Simulation summary

Q: What does r²SCAN give for hexagonal Ca2Cu3Si (No. 194)?
A: The calculated band gap is 0.00 eV.

Task: estimate the HSE result for cubic F4Na2Pb (No. 227).
Answer: calculated band gap 5.47 eV

Q: What does HSE give for Ba2CdZnSb2F2 (P-4m2)?
A: The calculated band gap is 0.48 eV.

Task: estimate the HSE result for triclinic Co2FeO24P6V3 (No. 1).
Answer: calculated band gap 1.56 eV